Al6PSb5 (Pmm2) / PBEsol / longitudinal sound speed in the polycrystalline material: 4.953 km/s / polycrystalline shear wave velocity: 2.772 km/s / Debye temperature from elastic wave velocities: 304.2 K